First-principles data

trigonal RhNi<sub>2</sub> (P-3m1) | PBE | magnetic moment per atom 0.65 μ_B/atom